{"formula": "gas-phase reaction Sn(NEt2)4 + NH3 → Sn(NH2)(NEt2)3 + HNEt2", "xc": "PBE0-D3(BJ)", "magnitude of the imaginary frequency at the transition state [1/cm]": 1194, "length of the N-H bond being cleaved at the first-order saddle point [Å]": 1.300, "length of the Sn-N bond being cleaved at the first-order saddle point [Å]": 2.236, "N···H separation in the TS structure for the nascent bond [Å]": 1.274, "Sn···N separation in the TS structure for the nascent bond [Å]": 2.276}
{"formula": "gas-phase reaction Mo(O)Et4 → Mo(O)HEt3 + C2H4", "xc": "ωB97M-V", "magnitude of the imaginary frequency at the transition state [1/cm]": 453, "length of the C-H bond being cleaved at the first-order saddle point [Å]": 1.709, "length of the Mo-C bond being cleaved at the first-order saddle point [Å]": 2.550, "Mo···H separation in the TS structure for the nascent bond [Å]": 1.721}
{"formula": "gas-phase reaction MoOF3 + H2 → Mo(O)HF2 + HF", "xc": "PBE0-D3(BJ)", "magnitude of the imaginary frequency at the transition state [1/cm]": 905, "breaking H-H bond length in the transition state [Å]": 1.076, "length of the Mo-F bond being cleaved at the first-order saddle point [Å]": 2.103, "F···H separation in the TS structure for the nascent bond [Å]": 1.141, "Mo···H separation in the TS structure for the nascent bond [Å]": 1.851}
{"formula": "the gas-phase reaction Sc(iBu)3 → ScH(iBu)2 + Me2C=CH2", "xc": "PBE0-D3(BJ)", "magnitude of the imaginary frequency at the transition state [1/cm]": 403, "length of the C-H bond being cleaved at the first-order saddle point [Å]": 1.951, "length of the Sc-C bond being cleaved at the first-order saddle point [Å]": 2.389, "Sc···H separation in the TS structure for the nascent bond [Å]": 1.879}
{"formula": "the gas-phase reaction Hf(N(CH3)2)3Cp → HfH(N(CH3)2)2Cp + CH3NCH2", "xc": "PBE0-D3(BJ)", "absolute value of the TS imaginary frequency [1/cm]": 119, "transition-state C–H bond length for the bond being broken [Å]": 2.168, "transition-state Hf–N bond length for the bond being broken [Å]": 2.642, "TS Hf···H distance (bond formation) [Å]": 1.919}
{"formula": "the gas-phase reaction Ti(OMe)4 + H2O → Ti(OH)(OMe)3 + MeOH", "xc": "PBE0-D3(BJ)", "magnitude of the imaginary frequency at the transition state [1/cm]": 811, "length of the O-H bond being cleaved at the first-order saddle point [Å]": 1.231, "length of the Ti-O bond being cleaved at the first-order saddle point [Å]": 2.065, "O···H separation in the TS structure for the nascent bond [Å]": 1.165, "Ti···O separation in the TS structure for the nascent bond [Å]": 2.075}
{"formula": "the gas-phase reaction BiMe3 + NH3 → BiMe2(NH2) + CH4", "xc": "PBE0-D3(BJ)", "magnitude of the imaginary frequency at the transition state [1/cm]": 830, "length of the N-H bond being cleaved at the first-order saddle point [Å]": 1.143, "length of the Bi-C bond being cleaved at the first-order saddle point [Å]": 2.830, "C···H separation in the TS structure for the nascent bond [Å]": 1.634, "Bi···N separation in the TS structure for the nascent bond [Å]": 2.311}
{"formula": "gas-phase reaction VI4 + H2O → VI3(OH) + HI", "xc": "PBE0-D3(BJ)", "magnitude of the imaginary frequency at the transition state [1/cm]": 870, "length of the O-H bond being cleaved at the first-order saddle point [Å]": 1.268, "length of the V-I bond being cleaved at the first-order saddle point [Å]": 3.491, "I···H separation in the TS structure for the nascent bond [Å]": 1.827, "V···O separation in the TS structure for the nascent bond [Å]": 1.840}